Formula; Symmetry; System; Method; Result
L12 Cu3Al; Pm-3m; -; DFT-r2SCAN; "least plasma energy over polarisations 9.02 eV; ratio of the second-greatest to the greatest of the three principal plasma energies 1; plasmonic quality −ε1/ε2 at 633 nm 5.17; reflectance at 633 nm 89 %; contrast of the reflectance between polarisations at 633 nm 0 points; mean ε2 of the transitions between bands from 800 to 2500 nm 3.3"
rhombohedral N2Na2Nb; R-3m; -; r²SCAN+rVV10; "least plasma energy over polarisations 1.04 eV; ratio of the second-greatest to the greatest of the three principal plasma energies 1; share of sunlight that a flat surface absorbs 66 %; transmittance of daylight through a film 10 nm thick 62 %; plasmonic quality −ε1/ε2 at 1064 nm 0.50; reflectance at 1064 nm 52 %"
monoclinic CrMgN8Sc3Zr3; P2/m; -; DFT-r2SCAN; "least plasma energy over polarisations 1.60 eV; ratio of the second-greatest to the greatest of the three principal plasma energies 0.73; share of sunlight that a flat surface absorbs 59 %; transmittance of daylight through a film 10 nm thick 73 %; plasmonic quality −ε1/ε2 at 633 nm 0.00; reflectance at 633 nm 13 %"
orthorhombic GaIn6; Pbcm; -; DFT-r2SCAN; "least plasma energy over polarisations 4.99 eV; ratio of the second-greatest to the greatest of the three principal plasma energies 0.88; share of sunlight that a flat surface absorbs 10 %; plasmonic quality −ε1/ε2 at 633 nm 2.47; contrast of the reflectance between polarisations at 633 nm 2 points; mean ε2 of the transitions between bands from 800 to 2500 nm 108.0"
Al28Si6P21; P-4m2; wavelength: 555, thickness: 200; DFT-r2SCAN; "least plasma energy over polarisations 0.00 eV; ratio of the second-greatest to the greatest of the three principal plasma energies 1; reflectance at 555 nm 32 %; plasmonic quality −ε1/ε2 at 555 nm 0.00; lightness L* 63; redness a* -3"
rhombohedral HfN2Ta; R-3m; -; DFT-r2SCAN; "least plasma energy over polarisations 7.47 eV; ratio of the second-greatest to the greatest of the three principal plasma energies 1; share of sunlight that a flat surface absorbs 13 %; transmittance of daylight through a film 10 nm thick 32 %; plasmonic quality −ε1/ε2 at 633 nm 2.84; reflectance at 633 nm 88 %"
rhombohedral K7Mo7O24W; R3m; -; DFT-r2SCAN; "least plasma energy over polarisations 4.81 eV; ratio of the second-greatest to the greatest of the three principal plasma energies 1; share of sunlight that a flat surface absorbs 40 %; transmittance of daylight through a film 10 nm thick 96 %; plasmonic quality −ε1/ε2 at 633 nm 2.14; reflectance at 633 nm 64 %"
cubic La3SrTe4; Pm-3m; wavelength: 555, thickness: 200; DFT-PBEsol; "least plasma energy over polarisations 4.28 eV; ratio of the second-greatest to the greatest of the three principal plasma energies 1; reflectance at 555 nm 14 %; plasmonic quality −ε1/ε2 at 555 nm 0.00; lightness L* 46; redness a* 4"
cubic Cu4InMg4Sn3; P-43m; -; DFT-r2SCAN; "least plasma energy over polarisations 5.75 eV; ratio of the second-greatest to the greatest of the three principal plasma energies 1; share of sunlight that a flat surface absorbs 28 %; transmittance of daylight through a film 10 nm thick 70 %; plasmonic quality −ε1/ε2 at 633 nm 2.27; reflectance at 633 nm 75 %"
orthorhombic N2Nd3O; Immm; -; DFT-r2SCAN; "least plasma energy over polarisations 4.86 eV; ratio of the second-greatest to the greatest of the three principal plasma energies 0.97; share of sunlight that a flat surface absorbs 45 %; transmittance of daylight through a film 10 nm thick 91 %; plasmonic quality −ε1/ε2 at 633 nm 0.00; reflectance at 633 nm 16 %"
monoclinic Ga8Ge2O15; C2/m; wavelength: 633, thickness: 10; DFT-r2SCAN; "least plasma energy over polarisations 0.84 eV; ratio of the second-greatest to the greatest of the three principal plasma energies 0.25; width of the clear window above the lowest plasmon 2.77 eV; reflectance at 633 nm 23 %; plasmonic quality −ε1/ε2 at 633 nm 0.00; lightness L* 36"
Li2CrTi9N12; Cmmm; wavelength: 633, thickness: 10; DFT-r2SCAN; "least plasma energy over polarisations 3.23 eV; ratio of the second-greatest to the greatest of the three principal plasma energies 0.89; reflectance at 633 nm 25 %; plasmonic quality −ε1/ε2 at 633 nm 0.00; lightness L* 60; redness a* 0.00"
monoclinic Bi2La5O12; C2/m; -; DFT-r2SCAN; "least plasma energy over polarisations 0.45 eV; ratio of the second-greatest to the greatest of the three principal plasma energies 0.29; share of sunlight that a flat surface absorbs 84 %; transmittance of daylight through a film 10 nm thick 91 %; plasmonic quality −ε1/ε2 at 633 nm 0.00; reflectance at 633 nm 14 %"
tetragonal Hf8Li3MgN16Zr4; I4/mmm; -; DFT-r2SCAN; "least plasma energy over polarisations 5.21 eV; ratio of the second-greatest to the greatest of the three principal plasma energies 1; share of sunlight that a flat surface absorbs 42 %; transmittance of daylight through a film 10 nm thick 89 %; plasmonic quality −ε1/ε2 at 633 nm 0.00; reflectance at 633 nm 16 %"
Mg3NbN3F; Pmmm; -; DFT-r2SCAN; "least plasma energy over polarisations 0.35 eV; ratio of the second-greatest to the greatest of the three principal plasma energies 0.37; share of sunlight that a flat surface absorbs 63 %; transmittance of daylight through a film 10 nm thick 93 %; plasmonic quality −ε1/ε2 at 633 nm 0.00; reflectance at 633 nm 8 %"
monoclinic Cu21OTe16; Pm; wavelength: 633, thickness: 10; DFT-PBEsol; "least plasma energy over polarisations 1.67 eV; ratio of the second-greatest to the greatest of the three principal plasma energies 0.87; reflectance at 633 nm 31 %; plasmonic quality −ε1/ε2 at 633 nm 0.00; lightness L* 62; redness a* 2"
monoclinic Ca2Cu3O6Y; C2/m; -; DFT-r2SCAN; "least plasma energy over polarisations 0.37 eV; ratio of the second-greatest to the greatest of the three principal plasma energies 0.98; share of sunlight that a flat surface absorbs 56 %; transmittance of daylight through a film 10 nm thick 87 %; plasmonic quality −ε1/ε2 at 633 nm 0.00; reflectance at 633 nm 20 %"
tetragonal N4Nb2Ta; P4/mmm; wavelength: 633, thickness: 10; DFT-PBEsol; "least plasma energy over polarisations 7.18 eV; ratio of the second-greatest to the greatest of the three principal plasma energies 0.96; reflectance at 633 nm 45 %; plasmonic quality −ε1/ε2 at 633 nm 0.00; lightness L* 78; redness a* -10"
tetragonal BiO4TeY4; P4/mmm; -; DFT-r2SCAN; "least plasma energy over polarisations 0.01 eV; ratio of the second-greatest to the greatest of the three principal plasma energies 1; share of sunlight that a flat surface absorbs 63 %; transmittance of daylight through a film 10 nm thick 92 %; plasmonic quality −ε1/ε2 at 633 nm 0.00; reflectance at 633 nm 10 %"
Ge4O7F; Imm2; -; DFT-r2SCAN; "least plasma energy over polarisations 2.98 eV; ratio of the second-greatest to the greatest of the three principal plasma energies 0.95; share of sunlight that a flat surface absorbs 64 %; transmittance of daylight through a film 200 nm thick 44 %; plasmonic quality −ε1/ε2 at 555 nm 0.00; reflectance at 555 nm 2 %"
tetragonal CaInLaO2; I4mm; -; DFT-r2SCAN; "least plasma energy over polarisations 1.91 eV; ratio of the second-greatest to the greatest of the three principal plasma energies 1; share of sunlight that a flat surface absorbs 49 %; transmittance of daylight through a film 10 nm thick 93 %; plasmonic quality −ε1/ε2 at 633 nm 1.67; reflectance at 633 nm 59 %"
Mo2C8O2NCl4; Cmmm; -; DFT-r2SCAN; "least plasma energy over polarisations 0.23 eV; ratio of the second-greatest to the greatest of the three principal plasma energies 0.46; share of sunlight that a flat surface absorbs 62 %; transmittance of daylight through a film 10 nm thick 94 %; plasmonic quality −ε1/ε2 at 633 nm 0.00; reflectance at 633 nm 35 %"
tetragonal HfNb14O33; P-4m2; -; DFT-r2SCAN; "least plasma energy over polarisations 0.02 eV; ratio of the second-greatest to the greatest of the three principal plasma energies 1; share of sunlight that a flat surface absorbs 62 %; transmittance of daylight through a film 10 nm thick 87 %; plasmonic quality −ε1/ε2 at 633 nm 0.00; reflectance at 633 nm 11 %"
hexagonal hafnium mononitride (HfN); P63/mmc; -; DFT-r2SCAN; "least plasma energy over polarisations 4.82 eV; ratio of the second-greatest to the greatest of the three principal plasma energies 0.81; share of sunlight that a flat surface absorbs 22 %; transmittance of daylight through a film 10 nm thick 45 %; plasmonic quality −ε1/ε2 at 633 nm 2.07; reflectance at 633 nm 83 %"
tetragonal ordered CuSe0.5S0.5; P4/nmm; -; DFT-r2SCAN; "least plasma energy over polarisations 2.87 eV; ratio of the second-greatest to the greatest of the three principal plasma energies 1; share of sunlight that a flat surface absorbs 41 %; transmittance of daylight through a film 200 nm thick 4 %; plasmonic quality −ε1/ε2 at 555 nm 0.00; reflectance at 555 nm 11 %"
orthorhombic Al4NaO27Re4W3; Pmc21; wavelength: 633, thickness: 10; DFT-r2SCAN; "least plasma energy over polarisations 0.01 eV; width of the clear window above the lowest plasmon 1.33 eV; reflectance at 633 nm 34 %; plasmonic quality −ε1/ε2 at 633 nm 1.43; lightness L* 58; yellowness b* 41"
trigonal Ca6Li2O11Sc4; P-3m1; -; DFT-r2SCAN; "least plasma energy over polarisations 0.09 eV; ratio of the second-greatest to the greatest of the three principal plasma energies 1; share of sunlight that a flat surface absorbs 85 %; transmittance of daylight through a film 200 nm thick 15 %; plasmonic quality −ε1/ε2 at 555 nm 0.00; reflectance at 555 nm 12 %"
tetragonal S4Ta14Te18Zn19; P-4m2; wavelength: 555, thickness: 200; DFT-r2SCAN; "least plasma energy over polarisations 0.01 eV; ratio of the second-greatest to the greatest of the three principal plasma energies 1; reflectance at 555 nm 28 %; plasmonic quality −ε1/ε2 at 555 nm 0.00; lightness L* 60; redness a* 0.00"
tetragonal Al4O20Zn15; I-4; -; DFT-r2SCAN; "least plasma energy over polarisations 1.81 eV; ratio of the second-greatest to the greatest of the three principal plasma energies 1; share of sunlight that a flat surface absorbs 66 %; transmittance of daylight through a film 10 nm thick 98 %; plasmonic quality −ε1/ε2 at 633 nm 0.00; reflectance at 633 nm 0.00 %"
Mg15Al2N2; P3m1; wavelength: 800, thickness: 10; DFT-r2SCAN; "least plasma energy over polarisations 0.16 eV; ratio of the second-greatest to the greatest of the three principal plasma energies 1; reflectance at 800 nm 90 %; plasmonic quality −ε1/ε2 at 800 nm 2.39; lightness L* 96; redness a* 0.00"
orthorhombic Ag2Ba2KLiTe6; Pmmn; -; r²SCAN+rVV10; "least plasma energy over polarisations 0.04 eV; ratio of the second-greatest to the greatest of the three principal plasma energies 0.98; share of sunlight that a flat surface absorbs 51 %; transmittance of daylight through a film 10 nm thick 89 %; plasmonic quality −ε1/ε2 at 633 nm 0.00; reflectance at 633 nm 51 %"
cubic potassium hexaboride (KB6); Pm-3m; -; DFT-r2SCAN; "least plasma energy over polarisations 4.57 eV; ratio of the second-greatest to the greatest of the three principal plasma energies 1; share of sunlight that a flat surface absorbs 42 %; transmittance of daylight through a film 200 nm thick 43 %; plasmonic quality −ε1/ε2 at 555 nm 0.00; reflectance at 555 nm 1 %"